formula & space group & system & method & result & experiment \\
\hline
cubic Rb$_{2}$NaCaF$_{6}$ & Fm-3m & at 6 GPa & PBEsol & min. optical phonon freq. at Γ (imag. as negative) -62.44 cm⁻¹ & - \\
trigonal Ti$_{3}$Pt$_{3}$Pb$_{2}$Si & P3m1 & lattice fixed to that of Ti$_{3}$Pt$_{3}$Ge$_{2}$Si & HSE06 & calculated min. direct gap 1.758 eV & - \\
tetragonal CuAl$_{3}$As$_{2}$Se$_{2}$ & P-4m2 & - & v2-sregTM & hole effective mass (harmonic mean over directions) 0.498 m_0 & - \\
trigonal In$_{2}$GaN$_{3}$ & P-3m1 & - & HSE06@PBE & calculated min. direct gap 1.572 eV & - \\
orthorhombic Sr$_{2}$CdAsSb & Cmc2$_{1}$ & - & r²SCAN & formation energy from the elements -1.10 eV per atom & - \\
ScInN2 & Pmn21 & - & PBEsol & polycrystalline transverse sound velocity 2.948 km/s; Debye temperature derived from elastic moduli 402.6 K & - \\
rhombohedral ZnBi$_{2}$SnO$_{6}$ & R3 & - & PBEsol & Debye temperature derived from elastic moduli 260.4 K & - \\
tetragonal CuHf$_{2}$As$_{3}$ & P-4m2 & - & N12 & density of states within about 0.2 eV of the Fermi energy 0.367 states/eV per atom & - \\
tetragonal BaGa$_{4}$Si$_{3}$ & P4/mmm & - & SG4 & calculated band gap 0.00 eV & - \\
cubic MgO$_{2}$ & - & - & PBEsol & min. optical phonon freq. at Γ (imag. as negative) 216.1 cm⁻¹ & - \\
tetragonal Ni$_{4}$InAl$_{3}$ & P4/mmm & - & TPSS & density of states within about 0.2 eV of the Fermi energy 0.416 states/eV per atom & - \\
CuSi2 & P4/mmm & - & HSE06 & density of states within about 0.2 eV of the Fermi energy 0.233 states/eV per atom; mean magnitude of the group velocity on the Fermi surface 12.95 10⁵ m/s & - \\
tetragonal MoTiAl$_{2}$ & P4/mmm & - & HISS & volume 15.2 Å3/atom & - \\
monoclinic HgGaAlTe$_{2}$Se$_{2}$ & C2 & - & r²SCAN & ε(0) 12.8 & - \\
monoclinic ScTaO$_{4}$ & P2$_{1}$/c & - & PBEsol & formation energy from the elements -3.26 eV per atom & - \\
Hf3VC4 & Pm-3m & - & PBEsol & formation energy from the elements -0.78 eV per atom & - \\
Au3In & Pmmn & -3% uniaxial strain along [001] & optB88-vdW & density of states within about 0.2 eV of the Fermi energy 0.338 states/eV per atom; uniaxial stress (tension positive) -1.460 GPa & - \\
Li4HgN2 & R-3m & - & mBJ & hole effective mass (harmonic mean over directions) 1.338 m_0 & - \\
K2ZnSiS4 & I-4 & - & PBEsol & ε(0) 9.7 & - \\
Al4PAs2Sb & R3m & - & PBEsol & elastic tensor component C$_{13}$ 36.91 GPa; elastic tensor component C$_{33}$ 136.4 GPa; elastic tensor component C$_{44}$ 32.20 GPa; Poisson's ratio ν$_{H}$ in the Hill approximation 0.272; theoretical Vickers hardness (H$_{v}$, empirical model) 5.606 GPa; aggregate compressional wave velocity V$_{P}$ 5.747 km/s & - \\
CrB-type NbB & Cmcm & - & optB86b-vdW & density of states within about 0.2 eV of the Fermi energy 0.238 states/eV per atom; mean magnitude of the group velocity on the Fermi surface 5.948 10⁵ m/s & - \\
body-centered cubic Mo & - & (110) biaxial strain, ε = +0.8% & PBEsol & calculated band gap 0.00 eV & unstrained Mo (Im-3m): band gap 0 eV (a metal, no gap) \\
rhombohedral Ga$_{4}$AlN$_{4}$P & R3m & - & r²SCAN & unit cell dimension a 3.280 Å; unit cell dimension c 41.09 Å; ρ 5.112 g/cm³; mean nearest-neighbor separation 1.984 Å & - \\
SnGe5N8 & F-43m & +1.6% biaxial strain in the (001) plane & PBEsol & energy difference ΔE with respect to the unstrained lattice 5.290 meV per atom; mean in-plane stress σ$_{∥}$ (positive = tensile) 4.931 GPa & - \\